Ni2TiO4 (nickel orthotitanate) (Fd-3m); r2SCAN; E_form: -2.12 eV/atom
Ca2MnZn2As2O2 (I4/mmm), (001) face; r2SCAN; E_surf: 0.77 J/m2
Ga2AlTe3 (C2/m); HSE06 with spin-orbit coupling where it matters, at 300 K; density of states effective mass of holes calculated with the HSE06 hybrid functional: 1.56 m_0
RbInTe2 (I4/mcm); HSE06; HSE06 BTE lattice thermal conductivity κL in the best-conducting direction at 300 K: 1.86 W m-1 K-1
CuAlGeS4 (I-4); HSE06; calculated electronic band gap: 3.10 eV
eta-diiron carbide, (110) face; r2SCAN+rVV10; work function φ: 4.23 eV
HgZnSn2As4 (I-4); Boltzmann equation in r2SCAN+rVV10 (remark: without scattering by electrons); κL anisotropy (max/min) at 300 K from the r²SCAN phonon BTE: 1.09; minimum over directions of the lattice thermal conductivity κl at 300 K from r2SCAN Boltzmann transport: 3.93 W m-1 K-1; average lattice thermal conductivity at 300 K (r2SCAN+rVV10): 4.16 W m-1 K-1
Ho2Ge2O7 (holmium pyrogermanate) (Fd-3m); r2SCAN; calculated density: 8.09 g/cm^3; E_compound − E_competing phases: -51 meV per atom
Sc4OsPt3 (P4/mmm), (110) face; r2SCAN; E_surf: 1.63 J/m2
Sn4SbTe7 (P-3m1); r2SCAN+rVV10, from the Fermi surface; mean intraband plasma frequency: 2.53 eV
CaGa2O4 (calcium gallate) (P21/m); HSE06; calculated electronic band gap: 5.18 eV
Na2Ni3O5 (P-1), start: HSE06; G0W0 from HSE06; HSE06+G0W0 band gap: 0.97 eV; minimum spin-conserving direct band gap (HSE06+G0W0): 0.97 eV; CBM exchange splitting (G0W0, HSE06 starting point): 0.00 eV; valence band edge spin splitting (HSE06+G0W0): 0.00 eV
Sc3Mg2Pd3 (P63/mcm); r2SCAN; E_form: -0.70 eV/atom
Sn2Sb2Se5 (Pnma); HSE06; calculated smallest direct gap: 1.09 eV; calculated density: 5.64 g/cm^3; E_compound − E_competing phases: 21 meV per atom
Zr5ZnSb3 (P63/mcm); r2SCAN; modulus of rigidity: 75 GPa; tensile modulus: 187 GPa
In4AsP3 (Amm2); Boltzmann equation in r2SCAN; coherence fraction κC/(κP + κC) at 300 K from r2SCAN BTE calculations: 0.21 %; κL anisotropy (max/min) at 300 K from the r²SCAN phonon BTE: 1.12; minimum over directions of the lattice thermal conductivity κl at 300 K from r2SCAN Boltzmann transport: 33.77 W m-1 K-1; mean ratio of phonon line width to phonon frequency at 300 K (DFT-BTE, r2SCAN): 0.61 %; average lattice thermal conductivity at 300 K (r2SCAN): 35.8 W m-1 K-1
La4GeSe3 (I4/mmm); r2SCAN; line resistivity at 8 nm linewidth and 300 K (square cross-section, r2SCAN with any spin-orbit coupling correction): 44.0 uOhm cm; Drude relaxation time at 300 K (r2SCAN, with any spin-orbit correction): 13.6 fs; electrical resistivity due to phonon scattering at 77 K in the Ziman approximation, using r2SCAN with any correction for spin-orbit interaction: 4.50 uOhm cm; plasma frequency ωp (r²SCAN, with any spin-orbit correction): 3.76 eV; temperature coefficient of the phonon-limited resistivity at 300 K (r2SCAN, with any spin-orbit correction): 0.352 % per K; electrical resistivity anisotropy ratio (max/min): 1.22
Mg2HgS3 (Cmc21); r2SCAN; calculated density: 4.03 g/cm^3; E_compound − E_competing phases: 31 meV per atom; crystal binding energy relative to isolated atoms: 3.29 eV/atom
spinel CuInSnS4 (Imma); r2SCAN; calculated density: 4.85 g/cm^3; E_compound − E_competing phases: -17 meV per atom; crystal binding energy relative to isolated atoms: 3.63 eV/atom [experiment: CuInSnS4 (cubic, Fd-3m): density = 4.906 g/cm³ (calculated from X-ray cell)]
La2Sc2Si2O (I4/mmm); r2SCAN; V/N: 21.7 A^3/atom
Y3ThP4 (Cmmm); r2SCAN; V/N: 23.5 A^3/atom
CrTiTe4 (C2/m); r2SCAN (remark: the magnetic order is undecided); max. atomic moment: 2.99 μ_B; magnetic polarization J: 0.18 T; magnitude of the spin polarisation of the Fermi-level density of states: 34 %; min(E_non-FM) − EFM: 1 meV per magnetic atom
GdCuSb2 (P4/nmm); Meep, on r2SCAN; 365 nm extinction ratio as a wire-grid polarizer: 32.8 dB; optical transmission through the wire-grid polarizer (WGP) at 365 nm: 65 %
Fe3Pd4 (C2/m); r2SCAN; intermediate principal plasma energy normalized to the largest: 0.90; α_sol (flat surface): 33 %; visible light transmittance of a film 10 nm thick: 21 %; −ε′/ε″ (633 nm): 0.36; reflectance at 633 nm: 63 %; absolute reflectance anisotropy between polarizations at 633 nm: 5 points